1. Ni_4 supported on non-terminated Si(100) with a p(2×2) buckled-dimer structure, lowest-lying isomer found, unreacted with the support: r²SCAN+rVV10 (remark: this method missed its lab check; an atom lies within the surface; the lowest form lies wholly beneath the top layer; rests on an intact structure that is metastable against reacting with the surface; the flat form may be barely stable, or a saddle; the flat form isn't level) energy per atom relative to the bulk metal -0.01 eV, binding energy per atom against free atoms (positive if bound) 4.86 eV